{"compound": "Zn₃InGaO₆", "space_group": "R3m, No. 160", "system": "uniaxial strain ε = +3% along [0001]", "method": "GGA-PBE", "cell length a [angstrom]": 3.311, "c [angstrom]": 43.31, "density ρ [g/cm^3]": 5.775, "mean nearest-neighbor separation [angstrom]": 2.020, "shortest O–neighbor distance in the first coordination shell [angstrom]": 1.911, "longest O–X distance (X = first-shell neighbor) [angstrom]": 2.223}
{"compound": "CuAu-ordered InGaSb₂", "system": "(110) biaxial strain, ε = -1.5%", "method": "GGA-PBE", "cell length a [angstrom]": 4.539, "c [angstrom]": 6.347, "density ρ [g/cm^3]": 5.438, "mean nearest-neighbor separation [angstrom]": 2.740, "shortest In–neighbor distance in the first coordination shell [angstrom]": 2.832, "longest In–X distance (X = first-shell neighbor) [angstrom]": 2.832}